Calculated properties

We ran r²SCAN+SOC on In substituting for Mg in Mg2TaPd9 [P4/mmm] (1 in 8) and found that its density of states within about 0.4 eV of the Fermi level is 0.621 states/eV per atom.

When a neutral vacant palladium site (Vac_Pd) (site 2 of 2) in YPd4Zn8 [C2/m, No. 12] (supercell of 26 atoms) is calculated with HSE, the density of states within about 0.4 eV of the Fermi level is 0.391 states/eV per atom.

We ran LDA on PdPtCuAl [Fmmm, No. 69] and found that its density of states within about 0.4 eV of the Fermi level is 0.244 states/eV per atom.

We ran LDA on Zr3CoSi2 [Pnma, No. 62] and found that its density of states within about 0.4 eV of the Fermi level is 0.743 states/eV per atom.